DFT results

gaseous ScI2(OH), name: hydroxodiiodoscandium; ωB97X-D3(BJ); Sc–I distance (center to ligand): 2.636 angstrom; distance between Sc and O: 1.821 angstrom; bond angle ∠(I–Sc–I): 122 degrees; iodine–scandium–oxygen angle: 119 degrees